r²SCAN predicts that a (010) slab of Hf3MgPt2 [No. 26] (8.0 Å film) has a mean NN distance of 2.644 Å, a slab thickness between the outermost nuclei of 6.812 Å and a minimum interatomic distance of 2.585 Å.
r²SCAN gives a (10-10) slab of Ca2MgRh3 [No. 194] (4.7 Å film) a mean NN distance of 2.662 Å, a slab thickness between the outermost nuclei of 3.579 Å and a minimum interatomic distance of 2.426 Å.
r²SCAN gives a (001) slab of Cu4P2Y [No. 136] (9.4 Å film) a mean NN distance of 2.375 Å, a slab thickness between the outermost nuclei of 7.767 Å and a minimum interatomic distance of 2.281 Å.
r²SCAN predicts that the (101) surface of Sr2Cu6As5 [I4/mmm] (4.1 Å film) has a mean NN distance of 2.465 Å, a slab thickness between the outermost nuclei of 4.161 Å and a minimum interatomic distance of 2.392 Å.
r²SCAN gives the (101) surface of Co4Pt3 [I4/mmm] (7.9 Å film) a mean NN distance of 2.440 Å, a slab thickness between the outermost nuclei of 6.991 Å and a minimum interatomic distance of 2.312 Å.
r²SCAN gives a (101) slab of MnRu3V2 [No. 123] (8.5 Å film) (remark: not the ground state) a mean NN distance of 2.497 Å, a slab thickness between the outermost nuclei of 7.406 Å and a minimum interatomic distance of 2.303 Å.
r²SCAN gives a (010) slab of LaNi2Zn5 [No. 71] (3.6 Å film) a mean NN distance of 2.515 Å, a slab thickness between the outermost nuclei of 2.486 Å and a minimum interatomic distance of 2.438 Å.
r²SCAN predicts that a (100) slab of CuAl2-type NiTa2 (12.3 Å film) has a mean NN distance of 2.529 Å, a slab thickness between the outermost nuclei of 10.71 Å and a minimum interatomic distance of 2.421 Å.
r2SCAN+rVV10 predicts that a two-dimensional crystal of CoPtSe4 [No. 12] (1 layer) has a mean NN distance of 2.394 Å, a geometric thickness (center to center of the outermost atoms) of 2.771 Å, a cell parameter a of 3.491 Å and a length of lattice vector b of 6.069 Å.
r²SCAN predicts that a (100) slab of InLa2Ni2 [No. 127] (7.5 Å film) has a mean NN distance of 2.591 Å, a slab thickness between the outermost nuclei of 6.583 Å and a minimum interatomic distance of 2.443 Å.
GGA-PBEsol gives a (110) slab of HfMn2Nb [No. 123] (8.7 Å film) a mean NN distance of 2.574 Å, a slab thickness between the outermost nuclei of 6.753 Å and a minimum interatomic distance of 2.511 Å.
r²SCAN predicts that a (100) slab of CoGe2 [No. 12] (14.4 Å film) has a mean NN distance of 2.391 Å, a slab thickness between the outermost nuclei of 12.64 Å and a minimum interatomic distance of 2.337 Å.
r²SCAN predicts that a (10-10) slab of Ca2IrZn6 [No. 164] (9.6 Å film) has a mean NN distance of 2.635 Å, a slab thickness between the outermost nuclei of 8.025 Å and a minimum interatomic distance of 2.477 Å.
r²SCAN predicts that a (10-10) slab of CoIr2Ru3 [No. 164] (6.9 Å film) has a mean NN distance of 2.558 Å, a slab thickness between the outermost nuclei of 6.039 Å and a minimum interatomic distance of 2.441 Å.
r²SCAN gives the (0001) surface of Ta3W4Mo2 [P-3m1] (16.5 Å film) a mean NN distance of 2.679 Å, a slab thickness between the outermost nuclei of 15.29 Å and a minimum interatomic distance of 2.578 Å.
GGA-PBEsol predicts that a (100)-cut slab of CePd2Si2 (about 8 Å thick, with Ca for the outermost Ce) has a mean NN distance of 2.512 Å, a geometric thickness (center to center of the outermost atoms) of 6.290 Å and a distance from a substituted site to the nearest host atom in the film of 3.112 Å.
GGA-PBEsol predicts that a (010)-cut slab of Ga4PdPtSc2 (about 8 Å thick (on the ordered crystal's own axes), with Sn for the outermost Ga) has a mean NN distance of 2.579 Å, a geometric thickness (center to center of the outermost atoms) of 7.297 Å and a distance from a substituted site to the nearest host atom in the film of 2.596 Å.
HSE predicts that a (11-20) slab of BiCsSTe [No. 160] (10.9 Å film) has a mean NN distance of 2.891 Å, a slab thickness between the outermost nuclei of 10.08 Å and a minimum interatomic distance of 2.510 Å.
HSE predicts that the (100) surface of CsAlCl4 [Pnma] (5.8 Å film) has a mean NN distance of 2.384 Å, a slab thickness between the outermost nuclei of 5.181 Å and a minimum interatomic distance of 2.134 Å.
GGA-PBEsol predicts that a (100)-cut slab of Ir2Mg2Sr (about 11 Å thick (on the ordered crystal's own axes), with Rh for the outermost Ir) has a mean NN distance of 2.640 Å, a geometric thickness (center to center of the outermost atoms) of 8.795 Å and a distance from a substituted site to the nearest host atom in the film of 2.532 Å.
r²SCAN predicts that a (001) slab of B3TaTi [No. 63] (6.1 Å film) has a mean NN distance of 1.976 Å, a slab thickness between the outermost nuclei of 4.614 Å and a minimum interatomic distance of 1.714 Å.
r²SCAN predicts that the (10-10) surface of Mg2Ge [P-62m] (12.3 Å film) has a mean NN distance of 2.705 Å, a slab thickness between the outermost nuclei of 10.62 Å and a minimum interatomic distance of 2.587 Å.
r²SCAN gives the (100) surface of SrRhZn [P4/nmm] (6.7 Å film) a mean NN distance of 2.649 Å, a slab thickness between the outermost nuclei of 4.822 Å and a minimum interatomic distance of 2.442 Å.
HSE predicts that the (11-20) surface of Mn2SnF6 [P-31m] (11.1 Å film) has a mean NN distance of 2.089 Å, a slab thickness between the outermost nuclei of 10.38 Å and a minimum interatomic distance of 2.006 Å.